compound, space group, case, method, remark, result
BaGd2O4, Pnma, at 600 K, r²SCAN, -, median free path (heat carriers) 12 nm; median speed (heat carriers) 2.4 km/s; median lifetime (heat carriers) 4.7 ps
BiNb₃P₆O₂₄, R3, -, r²SCAN, -, strongest infrared line 916 cm-1; strongest infrared line's intensity 11175 km/mol; total infrared intensity 54567 km/mol; highest polar longitudinal frequency 1252 cm-1
C₅H₄MgN₂O₅, P2₁, -, r²SCAN, -, powder d 1.25 pm/V; largest d with pump and harmonic polarised alike 2.02 pm/V; Miller ratio 0.253 pm/V
VNaCs₂O₄, P2₁/m, -, r²SCAN, -, "rms displacement at 298 K (V, a) 0.106 Å; rms displacement at 298 K (V, b) 0.098 Å; rms displacement at 298 K (V, c) 0.091 Å; rms displacement at 298 K (O, a) 0.146 Å; rms displacement at 298 K (O, b) 0.139 Å; rms displacement at 298 K (O, c) 0.131 Å"
Fe₂Mn₃Ge₃, P6₃/mcm, -, r²SCAN, -, "rms displacement at 298 K (Mn, c) 0.091 Å; rms displacement at 298 K (Mn, perpendicular to c) 0.090 Å; rms displacement at 298 K (Fe, c) 0.066 Å; rms displacement at 298 K (Fe, perpendicular to c) 0.080 Å; rms displacement at 298 K (Ge, c) 0.081 Å; rms displacement at 298 K (Ge, perpendicular to c) 0.074 Å"
OsSbTe, P21/c, -, HSE06+SOC, -, undoped Seebeck coefficient with scattering by density of states (900 K) -41 μV/K
ZnCN₂, I4̄2d, hole transport, r2SCAN+SOC, -, Seebeck coefficient at 600 K (doping 1e+18 per cm³) 786 μV/K; Seebeck coefficient at 600 K (doping 1e+19 per cm³) 587 μV/K; Seebeck coefficient at 600 K (doping 1e+20 per cm³) 389 μV/K; Seebeck coefficient at 600 K (doping 1e+21 per cm³) 194 μV/K
Ni₂Nb₄N, Fd3̄m, -, r²SCAN, -, phonon energy below which half of the resistivity at 77 K lies 17 meV
WC-type RuB, -, -, r²SCAN, -, electron phonon coupling lambda 0.24; three lowest branches share of lambda 78 %; superconducting temperature 0.00 K; superconducting temperature anisotropic 0.00 K; Sommerfeld coefficient with phonon enhancement 1.5 mJ/(K² mol of formula units); states of both spins at Fermi level 0.25 per eV per atom
Mg(VO)2(PO4)2, C2/m, at 300 K, r2SCAN+U, -, frequency below which heat is carried in 100 nm grains (50%) 107 cm-1; frequency below which heat is carried in 100 nm grains (90%) 280 cm-1
BaAgF4, I4/mcm, -, r²SCAN, -, formation energy -2.77 eV/atom
SnCdAg₂Se₃S, Cm, -, r2SCAN+rVV10, without LO-TO splitting, highest zone-center phonon frequency 321 cm-1